Simulation summary

Compound; Space group; Functional; Result
FrLiTe; P4/nmm; r²SCAN+rVV10; "nearest-neighbour bond length d(Li–Te) 2.90 angstrom; nearest-neighbour bond length d(Fr–Li) 3.86 angstrom"
orthorhombic NiPd6Zn2; Fmmm; r²SCAN; "nearest-neighbour bond length d(Pd–Zn) 2.57 angstrom; nearest-neighbour bond length d(Ni–Pd) 2.59 angstrom"
rhombohedral CdZnAsI; R3m; r²SCAN+rVV10; "nearest-neighbour bond length d(Zn–As) 2.42 angstrom; nearest-neighbour bond length d(Cd–As) 2.54 angstrom; nearest-neighbour bond length d(Cd–I) 2.95 angstrom"
rhombohedral Na3Np3SnS8; R-3m; r²SCAN; "nearest-neighbour bond length d(Sn–S) 2.66 angstrom; nearest-neighbour bond length d(Np–S) 2.79 angstrom; nearest-neighbour bond length d(Na–S) 2.93 angstrom"
hexagonal LaPdZn; P63/mmc; r²SCAN; "nearest-neighbour bond length d(Pd–Zn) 2.58 angstrom; nearest-neighbour bond length d(La–Pd) 3.24 angstrom"
rhombohedral Y8NTe3S3; R-3m; r²SCAN+rVV10; "nearest-neighbour bond length d(Y–N) 2.48 angstrom; nearest-neighbour bond length d(Y–S) 2.68 angstrom; nearest-neighbour bond length d(Y–Te) 3.05 angstrom"
Cr2MnSi6; C222; r²SCAN; "nearest-neighbour bond length d(Cr–Si) 2.45 angstrom; nearest-neighbour bond length d(Mn–Si) 2.46 angstrom; nearest-neighbour spacing d(Si–Si) 2.46 angstrom"
PmPo; Fm-3m; r²SCAN+rVV10; nearest-neighbour bond length d(Pm–Po) 3.22 angstrom
tetragonal KBaOsO4; I4mm; r²SCAN; "nearest-neighbour bond length d(Os–O) 1.92 angstrom; nearest-neighbour bond length d(Ba–O) 2.65 angstrom; nearest-neighbour bond length d(K–O) 2.76 angstrom"
hexagonal MgNi; P63/mmc; r²SCAN; "nearest-neighbour spacing d(Ni–Ni) 2.36 angstrom; nearest-neighbour bond length d(Mg–Ni) 2.50 angstrom; nearest-neighbour spacing d(Mg–Mg) 2.83 angstrom"
tetragonal Gd2ReO5; P4/n; r²SCAN; "nearest-neighbour bond length d(Re–O) 1.92 angstrom; nearest-neighbour bond length d(Gd–O) 2.27 angstrom"
monoclinic Sr3Zn2Ga2; C2/m; r²SCAN; "nearest-neighbour spacing d(Ga–Ga) 2.58 angstrom; nearest-neighbour bond length d(Zn–Ga) 2.60 angstrom; nearest-neighbour bond length d(Sr–Zn) 3.24 angstrom; nearest-neighbour bond length d(Sr–Ga) 3.26 angstrom"
orthorhombic ZnPbP14; Pnma; r²SCAN; "nearest-neighbour spacing d(P–P) 2.19 angstrom; nearest-neighbour bond length d(Zn–P) 2.41 angstrom; nearest-neighbour bond length d(Pb–P) 2.79 angstrom"
BaPd3P2; C2/m; r²SCAN; "nearest-neighbour bond length d(Pd–P) 2.32 angstrom; nearest-neighbour bond length d(Ba–P) 3.31 angstrom"
hexagonal CaNi6As4; P-6m2; r²SCAN; "nearest-neighbour bond length d(Ni–As) 2.33 angstrom; nearest-neighbour bond length d(Ca–As) 2.88 angstrom"
Ti6TaSn; Amm2; r²SCAN; "nearest-neighbour bond length d(Ti–Ta) 2.85 angstrom; nearest-neighbour spacing d(Ti–Ti) 2.86 angstrom; nearest-neighbour bond length d(Ti–Sn) 2.89 angstrom"